Simulation summary

1. Rh5Ge7 in #107, neutral Ge on the Rh site (Ge_Rh) (5-fold site), 36-atom supercell: DFT (r2SCAN) density of states within about 0.4 eV of the Fermi energy 0.339 states/eV per atom
2. Ba2Au3AgGa4 in #21, Cs-for-Ba substitution (Cs_Ba), on 1 of 6 sublattice sites: hybrid DFT (HSE06) density of states within about 0.4 eV of the Fermi energy 0.446 states/eV per atom
3. Mn2ZnC in #194: optB86b-vdW density of states within about 0.4 eV of the Fermi energy 0.704 states/eV per atom, degree of spin polarisation around E_F 8.81 %, largest on-site spin moment 1.959 Bohr magnetons
4. Cu5Si in #8, neutral Cu-site vacancy (V_Cu) (site 1 of 5), 36-atom supercell: r2SCAN+D3(BJ) density of states within about 0.4 eV of the Fermi energy 0.286 states/eV per atom
5. Ca2Y3S6 in #12, N-for-S substitution (N_S) (site 2 of 2), on 1 of 18 sublattice sites: DFT-PBEsol density of states within about 0.4 eV of the Fermi energy 0.185 states/eV per atom
6. Fe3Al in Fm-3m, Co substituting for Fe (next to 8 Fe), 1 in 24: DFT-PBEsol density of states within about 0.4 eV of the Fermi energy 0.993 states/eV per atom, degree of spin polarisation around E_F -27.41 %, M_tot per cell 46.02 Bohr magnetons, largest on-site spin moment 2.377 Bohr magnetons
7. In2TaNbN4 in #187, C-for-N substitution (C_N) (next to 3 In and 3 Nb), x_C = 6.25%: rev-vdW-DF2 density of states within about 0.4 eV of the Fermi energy 0.176 states/eV per atom
8. NbRh in #10: DFT (r2SCAN) density of states within about 0.4 eV of the Fermi energy 0.926 states/eV per atom
9. Co6HfGe4 in P-6m2: WC density of states within about 0.4 eV of the Fermi energy 0.813 states/eV per atom
10. D019 Ti3Sn in #194, Cd-for-Sn substitution (Cd_Sn), on 1 of 6 sublattice sites: HSE12s density of states within about 0.4 eV of the Fermi energy 0.764 states/eV per atom
11. Ru5Si in #10: DFT-PBEsol density of states within about 0.4 eV of the Fermi energy 1.035 states/eV per atom
12. RuPt2NiAl4 in #139, neutral Ru on the Al site (Ru_Al), 32-atom supercell: hybrid DFT (HSE06) density of states within about 0.4 eV of the Fermi energy 0.236 states/eV per atom
13. Nb3VRu4 in #123: DFT (r2SCAN) density of states within about 0.4 eV of the Fermi energy 0.859 states/eV per atom
14. YNi4Cu8 in #12, neutral H at an interstitial site (H_i), 26-atom supercell: r2SCAN+rVV10 density of states within about 0.4 eV of the Fermi energy 0.541 states/eV per atom
15. V6MnIn in #200, Ti-for-Mn substitution (Ti_Mn), on 1 of 4 sublattice sites: r2SCAN+rVV10 density of states within about 0.4 eV of the Fermi energy 1.032 states/eV per atom
16. SrRhGeSi2 in #107, neutral Ge-site vacancy (V_Ge), 25-atom supercell: hybrid DFT (HSE06) density of states within about 0.4 eV of the Fermi energy 0.337 states/eV per atom
17. RhCo in #156, Ag-for-Rh substitution (Ag_Rh) (site 5 of 7), x_Ag = 4.76%: v2-sregTM density of states within about 0.4 eV of the Fermi energy 1.195 states/eV per atom, degree of spin polarisation around E_F -24.09 %, M_tot per cell 44.34 Bohr magnetons, largest on-site spin moment 1.993 Bohr magnetons
18. ZrAg5 in #12, Li-for-Ag substitution (Li_Ag) (next to 12 Ag), on 1 of 30 sublattice sites: DFT (r2SCAN) density of states within about 0.4 eV of the Fermi energy 0.430 states/eV per atom
19. MgYZn4 in #191, Al-for-Mg substitution (Al_Mg), on 1 of 6 sublattice sites: r2SCAN+D3(BJ) density of states within about 0.4 eV of the Fermi energy 0.420 states/eV per atom
20. Pt3Bi2Se2 in #199, P-for-Se substitution (P_Se), on 1 of 8 sublattice sites: DFT (r2SCAN) density of states within about 0.4 eV of the Fermi energy 0.278 states/eV per atom
21. ScTeSe in #63: hybrid DFT (HSE06) (remark: doubtful: the k-points may have missed a band edge, or a crossing of bands) density of states within about 0.4 eV of the Fermi energy 0.116 states/eV per atom
22. Hf3NiGe2 in #62: vdW-DF3-opt2 density of states within about 0.4 eV of the Fermi energy 0.589 states/eV per atom
23. Fe2NiZnN in #123: r2SCAN+rVV10 density of states within about 0.4 eV of the Fermi energy 0.513 states/eV per atom, degree of spin polarisation around E_F -56.97 %, largest on-site spin moment 2.456 Bohr magnetons
24. V3PdN in #166, O-for-N substitution (O_N), on 1 of 7 sublattice sites: DFT (r2SCAN) density of states within about 0.4 eV of the Fermi energy 0.971 states/eV per atom